First-principles data

Q: What does ωB97M-V/C-PCM//B3LYP-D4 give for Si-Si dimer bond cleavage by aqueous HF₂⁻ at Si(OH)-Si in the H-terminated nine-atom Si(100) cage cluster model of silicon (3 added explicit waters, c(etchant) = 1 mol/L, along the associative path) (remark: this method missed its lab check)?
A: The Gibbs free energy barrier at 25 °C (largest rise from the reactants or any preceding minimum) is 49.7 kJ/mol and the log10 k (Eyring, per bond, k in s⁻¹, 25 °C, 1 M etchant) is 4.1.

Q: What does r2SCAN give for zinc blende Al0.75Sc0.25N with Ga on 8.33% of the cation sites (stress-free, one quasi-random Al32Sc12Ga4N48 cell) (remark: not checked against measurements)?
A: The relative energy with respect to the wurtzite phase is 93.2 meV per formula unit.

Task: estimate the PBEsol result for C interstitial migration in Pt [Fm3̄m, No. 225] (path: the lowest for long-range travel).
Answer: migration barrier 1.08 eV

Task: estimate the ωB97M-V/SMD//B3LYP-D4 result for the reaction of NH₃ with SiF₃–OSiH₃ (model compound for SiO₂) that cleaves the Si–O linkage in aqueous solution (3 added explicit waters, c(etchant) = 1 mol/L, along the associative path) (remark: this method missed its lab check).
Answer: overall free-energy barrier ΔG‡ (25 °C, largest climb from the reactants or any earlier minimum, even an off-pathway one) 75.3 kJ/mol, log10 k (Eyring, per bond, k in s⁻¹, 25 °C, 1 M etchant) -0.4 and log10 of the bimolecular Eyring rate constant per bond (L mol⁻¹ s⁻¹, 25 °C, dilute limit) 6.9

Task: estimate the r2SCAN + T-matrix and Boltzmann transport result for Al-site Co in α-Al₂O₃ (neutral, defect concentration 1 × 10²⁰ cm⁻³) (remark: this method missed its lab check).
Answer: average phonon-defect scattering rate at 2 THz due to the mass difference only 0.11 ns⁻¹, average phonon-defect scattering rate at 3 THz due to the mass difference only 0.69 ns⁻¹, average phonon-defect scattering rate at 4 THz due to the mass difference only 3.1 ns⁻¹, average phonon-defect scattering rate at 6 THz due to the mass difference only 54 ns⁻¹, average phonon-defect scattering rate at 8 THz due to the mass difference only 78 ns⁻¹ and average phonon-defect scattering rate at 12 THz due to the mass difference only 35 ns⁻¹

Q: What does rev-vdW-DF2//r2SCAN+rVV10 give for the reaction C2H5O* + H2O → EtOH + OH* at a full inhibitor layer of ethanol (bound by EtOH → C2H5O* + ½ H2; 6.7 per nm²) on W(110) (clean surface) (1.48 nm² periodic slab model) (remark: r2SCAN+rVV10 missed its lab check on layers' densities and losses; includes a rearrangement of the surface)?
A: The ETS − EIS, with the adsorbed state as initial state (IS) is 0.00 eV.

Task: estimate the transition-state theory on r2SCAN+rVV10 result for the reaction SiH2Cl2(g) → SiH2Cl* + Cl* (dissociative adsorption) at two top atoms that surface each other across a trough (bare Si and bare Si) on otherwise H-terminated Si(110) (1.25 nm² simulation cell) (remark: this method missed its lab check on barriers; a lower path may exist).
Answer: log10(k/s⁻¹) from the adsorbed state at 800 °C 9.8

Task: estimate the r2SCAN ΔSCF on r2SCAN+rVV10 geometries result for a surface Zn atom (bonded to 3 O, and to O of the adsorbate; 0.1 Å above the adsorbate-free surface's top heavy atom; one of 2 alike) beside the adsorbed product of the step MoO2Cl* → MoO2* + Cl* (earlier: MoO2Cl2 dissociates at its bond to Cl) on ZnO(101̄0) (wurtzite, clean surface) (at a coverage of 0.75/nm²) (remark: its lab check passed, but had no case like this; its calibration, in a metal, may not carry over; the product may have lower forms).
Answer: Zn 2p3/2 XPS binding energy referred to the vacuum level of the surface before adsorption and calibrated to a single measured peak 1026.03 eV